DFT results

hydroxylated monoclinic ZrO2(001), with 7.5 bridging OH per nm², Zr atom (in C9H24N3Zr; bonded to 3 N, and to 3 O of the surface) of the adsorbed product of the step O-H* + Zr(NEtMe)4 → O-Zr(NEtMe)3* + HNEtMe, coverage 0.93 per nm²; r²SCAN ΔSCF on r²SCAN+rVV10 geometries (remark: not checked against measurements; the product may have lower forms; less sure for a transition metal in a compound); core-level Zr 3d5/2 binding-energy shift (relative to Zr bonded to 4 N in gaseous Zr(NEtMe)4): 0.53 eV; initial-state part of the Zr 3d5/2 shift (relative to Zr bonded to 4 N in gaseous Zr(NEtMe)4): 1.36 eV; final-state (screening) part of the Zr 3d5/2 shift (relative to Zr bonded to 4 N in gaseous Zr(NEtMe)4): -0.83 eV